Q: What does PBEsol on HSE06 geometries give for Ti on Al's site next to Zn on Al's site in wurtzite AlN (P63mc) (charge +1, spin 1/2, about Cs symmetry, nucleus: Al with 4 N at 1.87 to 1.91 Å, 1.91 Å from the atom with the most spin)?
A: The quadrupole coupling eQVzz/h of ²⁷Al is 3.98 MHz and the net spin on the atom (in its Voronoi cell) is 0.002 electrons.